Computed values

Hf$_2$Nb$_2$CrC$_5$ in R3m | PBE | net spin moment 0.17 Bohr magnetons per atom
Nb$_2$Ru$_4$CuAl$_3$ in Amm2, -1.6% biaxial strain in the (010) plane | PBEsol | cell volume per atom 13.9 Å³/atom
In$_5$AlN$_4$P$_2$ in Cm | PET-OMat-S (machine-learned potential) | bulk modulus K 94 GPa
VAsO$_5$ in Pmn2$_1$ | PBE+D3(BJ) | d$_{max}$ from O to its first coordination shell 2.015 Å
TaNb$_3$As$_2$N$_2$ in Pmm2 | PBEsol | cell volume per atom 13.9 Å³/atom
ordered Hf$_{0.5}$Zr$_{0.5}$O$_2$ in P$\bar{4}$m2, +2% uniaxial strain along [001] | WC | hole effective mass (harmonic mean over directions) 1.293 m0
TlInS$_2$-II in R$\bar{3}$m, +6.75% shear strain between [0001] and [11-20] | PBEsol | average distance from each atom to its closest neighbor 2.703 Å | minimum first-shell coordination distance d$_{min}$ of S 2.597 Å | d$_{max}$ from S to its first coordination shell 2.677 Å
Ge$_4$S$_2$SeTe in Pm | LDA | calculated direct gap E$_g$,dir 0.840 eV
Li8PbO6 in R-3, +6.75% shear strain between [1-100] and [0001] | PBE+D3 | hole effective mass (harmonic mean over directions) 2.126 m0
TiMoCoAu in P4mm, -0.8% biaxial strain in the (001) plane | PBE | DOS near E$_F$ (about ±0.2 eV) 0.993 states/eV per atom | mean carrier speed at the Fermi energy 2.700 10⁵ m/s | energy difference ΔE with respect to the unstrained lattice 1.601 meV/atom | avg. in-plane stress (+ = tension) -1.945 GPa
CaAg$_2$GeO$_4$ in I$\bar{4}$2m, +1.6% uniaxial strain along [100] | r²SCAN | calculated energy band gap 0.73 eV
Ga$_5$N$_2$Sb$_2$As in C2 | PET-MAD-S 1.6 (machine-learned potential) | heat of formation -0.15 eV per atom